Compound & Space group & Theory & Result \\
\hline
CAsF5N2OSe2 & P21/c & r2SCAN+D3(BJ) & mean electron effective mass 4.12 m_e \\
Zn2Ir3 & No. 166 & PET-OMat-S (machine-learned potential) & elastic constant C44 65.33 GPa; Poisson's ratio (Hill average) 0.313; longitudinal speed of sound in a polycrystal 4.627 km/s; transverse speed of sound in a polycrystal 2.412 km/s; elastic Debye temperature 331.0 K \\